formula; symmetry; case; theory; remark; result
4H-silicon carbide; P63mc, no. 186; Be-for-Si substitution adjacent to an As-for-Si substitution, 4H polytype, charge -1, on the Si site with 4 C at 1.89 to 1.90 Å, atom: Be with 4 C at 1.88 to 1.91 Å, part of the defect; r2SCAN ΔSCF; such values missed their lab check, which had only other elements; Be 1s core-level binding energy shift relative to substitutional Be on the Si site in charge state -2 0.41 eV
carbon; Fd-3m, no. 227; substitutional Be adjacent to substitutional Al, charge -1, atom: Be with 6 C at 1.62 to 1.93 Å and 1 Al at 1.96 Å, part of the defect; r2SCAN ΔSCF; "such values missed their lab check, which had only other elements; one k-point can split like atoms by about 0.3 eV"; Be 1s core-level binding energy shift relative to substitutional Be on the C site in charge state -2 5.55 eV
alpha-gallium nitride; -; Be in an interstitial position adjacent to a Cd-for-Ga substitution, charge +1, atom: Be with 3 N at 1.60 to 1.67 Å and 5 Ga at 2.22 to 2.55 Å, part of the defect; HSE06 ΔSCF on r2SCAN geometries; such values missed their lab check, which had only other elements; Be 1s core-level binding energy shift relative to substitutional Be on the Ga site in charge state -1 2.04 eV
wurtzite beryllium oxide; P63mc, no. 186; Li-for-Be substitution, charge -1, atom: Be with 4 O at 1.58 to 1.67 Å, 2.7 Å from the defect; PBEsol ΔSCF on r2SCAN geometries; such values missed their lab check, which had only other elements; ΔBE(Be 1s) vs. defect-free bulk -0.80 eV
wurtzite AlN; P63mc; Be on Al's site next to Sc on Al's site, charge -1, atom: Be with 4 N at 1.78 to 1.92 Å, part of the defect; PBEsol ΔSCF on r2SCAN geometries; such values missed their lab check, which had only other elements; Be 1s core-level binding energy shift relative to substitutional Be on the Al site in charge state -1 0.00 eV